DFT results

An ordered monolayer of the phosphonic acid C11H25O3P (R-PO(OH)2 → RPO3H* + ½ H2, R = undecyl) on unfunctionalized RuAl(110) (coverage 3.19 molecules nm⁻², 2 per surface cell) was studied in rev-vdW-DF2 (remark: this kind of calculation missed its lab check; r2SCAN+rVV10's magnetism here may be an artefact; such tilts were far too large), where its average chain tilt angle with respect to the surface normal equals 57 degrees.